Simulation summary

CuAgCl₂ (P-4m2) by r2SCAN+D3(BJ) (remark: doubtful: it includes the strain energy of another functional's geometry) -> excess enthalpy over a mechanical mixture of F-43m CuCl and F-43m AgCl 2.331 meV/atom
GeSi3 (P3m1) by DFT (PBEsol) -> volume 21 Å^3/atom
ScVAs2Cl2 (Pm) by PBE+D3(BJ) -> lattice constant a 6.020 Å, b-axis length 3.449 Å, lattice parameter c 6.131 Å, D_calc 4.130 g/cm^3, mean nearest-neighbour (NN) spacing 2.426 Å, conventional unit cell angle β 90.77 degrees
Zr2SnPtS8 (C2/m) by optB88-vdW -> direction-averaged hole mass mh (harmonic mean) 0.658 m_0
ordered Hf₀.₇₅Zr₀.₂₅N(100) slab (Imm2), 4.8 Å film by DFT (r2SCAN) -> work function φ 3.9 eV
stranskiite (CuZn₂As₂O₈), (001) slab, 12.6 Å film by PBE+D3(BJ) -> electron affinity χ 5.6 eV
δ-titanium(III) nitride(110) slab, 10.5 Å film by BLYP -> work function φ 3.0 eV; vs measured: TiN (Fm-3m): work function 3.74 eV (approximate value)
ordered In₀.₂₅Ga₀.₇₅Te₀.₂₅Se₀.₇₅ (P3m1), bromine incorporated on the selenium sublattice (site 3 of 3), 1 in 12 by PBE+D3(BJ) (remark: doubtful: the moment doesn't fit the electron count, so bands are partly filled on this k-mesh) -> cell spin magnetic moment 0.556 μ_B, maximum local spin moment 0.050 μ_B
ScAlAs2 (R-3m), (11-20) surface, 7.6 Å film by PET-OMAD-S (machine-learned potential) -> surface energy 1.0 J/m^2
TiSnSe4 (P-3m1), neutral Ti interstitial, 24-atom cell, from the pure elements by PBE+D3(BJ) -> formation enthalpy -1.9 eV
ordered BiSbSe₀.₅Te₂.₅ (Pm), freestanding sheet, 1 layer by vdW-DF-cx (remark: doubtful) -> electron affinity χ 4.5 eV
NbW₂MoSe₈ (P-6m2), bismuth incorporated on the tungsten sublattice, 12.5% Bi by vdW-DF2 -> electronic density of states near the Fermi level (within about 0.4 eV) 0.331 states/eV per atom
Hf4TiCN4 (Cm), neutral Hf vacancy (site 4 of 4), 30-atom cell, from the pure elements by PET-MAD-S 1.6 (machine-learned potential) -> formation enthalpy 1.5 eV
Ba₅Ge₃ (P4/ncc), neutral germanium vacancy defect (next to 1 Ge), 32-atom cell by SCAN -> electronic density of states near the Fermi level (within about 0.4 eV) 0.519 states/eV per atom
Li₆F₅Cl (P2/m), oxygen incorporated on the fluorine sublattice (site 2 of 3), 1 in 10 by DFT (PBE) -> maximum local spin moment 0.563 μ_B
Sc₃NTe₃ (P-62m), sulfur incorporated on the nitrogen sublattice, 1 in 4 by DFT (PBEsol) -> substitution energy 0.6 eV